First-principles data

Calculations on a single ruthenium adatom on Mo(110) whose surface layer is a quarter Ag with transition-state theory on r²SCAN+rVV10 (remark: not checked against measurements; the adatom is metastable, as it's lower once it enters or rearranges the surface; the added element's arrangement is assumed) yield an adatom hop rate per path along the easy diffusion direction at 25 °C of 1.7e-18 s⁻¹, an adatom hop rate per path along the easy diffusion direction at 100 °C of 2.1e-12 s⁻¹, an adatom hop rate per path along the easy diffusion direction at 250 °C of 1.8e-05 s⁻¹ and an adatom hop rate per path along the easy diffusion direction at 400 °C of 0.13 s⁻¹.

Calculations on a single molybdenum adatom on Cu(111) whose surface layer is a quarter Zr with transition-state theory on r²SCAN+rVV10 (remark: not checked against measurements; the added element's arrangement is assumed; only a scale, as the barrier is under 3 kT) yield an adatom hop rate per path along the easy diffusion direction at 100 °C of 1.1e+11 s⁻¹, an adatom hop rate per path along the easy diffusion direction at 250 °C of 2.5e+11 s⁻¹ and an adatom hop rate per path along the easy diffusion direction at 400 °C of 3.8e+11 s⁻¹.

Calculations on a single W adatom on Ru(0001) with Mn in a quarter of its top layer with transition-state theory on PBEsol (remark: not checked against measurements; the added element's arrangement is assumed) yield an adatom hop rate per path along the easy diffusion direction at 25 °C of 0.0020 s⁻¹, an adatom hop rate per path along the easy diffusion direction at 100 °C of 2.2 s⁻¹, an adatom hop rate per path along the easy diffusion direction at 250 °C of 6500 s⁻¹ and an adatom hop rate per path along the easy diffusion direction at 400 °C of 540000 s⁻¹.

With transition-state theory on PBEsol, we obtain for an individual Pd adatom on the (111) face of palladium (remark: the same calculation in r2SCAN+rVV10 missed its lab check on barriers) an adatom hop rate per path along the easy diffusion direction at 25 °C of 9e+09 s⁻¹, an adatom hop rate per path along the easy diffusion direction at 100 °C of 2.7e+10 s⁻¹ and an adatom hop rate per path along the easy diffusion direction at 250 °C of 9.2e+10 s⁻¹.

Calculations on an isolated Mo adatom on Ta(110) under 3% biaxial tensile strain with transition-state theory on r²SCAN+rVV10 (remark: not checked against measurements; the program warned about an electronic state) yield an adatom hop rate per path along the easy diffusion direction at 25 °C of 0.74 s⁻¹, an adatom hop rate per path along the easy diffusion direction at 100 °C of 270 s⁻¹, an adatom hop rate per path along the easy diffusion direction at 250 °C of 220000 s⁻¹ and an adatom hop rate per path along the easy diffusion direction at 400 °C of 9.2e+06 s⁻¹.

Calculations on a single Na adatom on Co(0001) with transition-state theory on r²SCAN+rVV10 (remark: this method missed its lab check on barriers; the prefactor is assumed, and may be tenfold off; only a scale, as the barrier is under 3 kT) yield an adatom hop rate per path along the easy diffusion direction at 25 °C of 4.7e+12 s⁻¹, an adatom hop rate per path along the easy diffusion direction at 100 °C of 6.3e+12 s⁻¹, an adatom hop rate per path along the easy diffusion direction at 250 °C of 9.3e+12 s⁻¹ and an adatom hop rate per path along the easy diffusion direction at 400 °C of 1.2e+13 s⁻¹.

Calculations on a single W adatom on W(110) under 1.5% biaxial compressive strain with transition-state theory on PBEsol with r²SCAN+rVV10's prefactor (remark: not checked against measurements) yield an adatom hop rate per path along the easy diffusion direction at 25 °C of 0.00022 s⁻¹, an adatom hop rate per path along the easy diffusion direction at 100 °C of 0.34 s⁻¹, an adatom hop rate per path along the easy diffusion direction at 250 °C of 1500 s⁻¹ and an adatom hop rate per path along the easy diffusion direction at 400 °C of 150000 s⁻¹.

With transition-state theory on PBEsol with r²SCAN+rVV10's prefactor, we obtain for an isolated W adatom on Cl-covered Si(111) (Cl bound 1:1 to the top-layer Si atoms) (remark: the same calculation in r2SCAN+rVV10 missed its lab check on barriers; a lower route may have been missed) an adatom hop rate per path along the easy diffusion direction at 25 °C of 3.5e-21 s⁻¹, an adatom hop rate per path along the easy diffusion direction at 100 °C of 1.6e-14 s⁻¹, an adatom hop rate per path along the easy diffusion direction at 250 °C of 6.4e-07 s⁻¹ and an adatom hop rate per path along the easy diffusion direction at 400 °C of 0.010 s⁻¹.